First-principles data

## gaseous Sc(NMe2)3⁺, doublet, cation of: tris(dimethylamido)scandium
ωB97X-D3(BJ) results
Sc Hirshfeld charge: 0.74 e
lowest Hirshfeld charge on a single dimethylamido ligand: -0.06 e
highest Hirshfeld charge on an NMe2 ligand: 0.38 e
Hirshfeld spin population on the Sc atom: 0.02
minimum Hirshfeld-partitioned net spin population of an N(CH₃)₂ ligand: 0.00
maximum Hirshfeld spin population on a single dimethylamido ligand: 0.95

## gaseous Sc(OH)(OEt)2, name: diethoxo(hydroxo)scandium
ωB97X-D3(BJ) results
Sc Hirshfeld charge: 0.82 e
Hirshfeld charge on the hydroxyl group: -0.29 e
Hirshfeld charge per ethoxo ligand: -0.26 e

## gaseous ScCl2(NHtBu)⁻, doublet, anion of: (tert-butylamido)dichloroscandium
ωB97X-D3(BJ) results
Sc Hirshfeld charge: 0.20 e
charge on each chlorine atom by Hirshfeld partitioning: -0.41 e
Hirshfeld charge on the t-butylamido ligand: -0.38 e
Hirshfeld spin population on the Sc atom: 0.92
Hirshfeld spin population per Cl atom: 0.02
Hirshfeld spin population on the tert-butylamino group: 0.04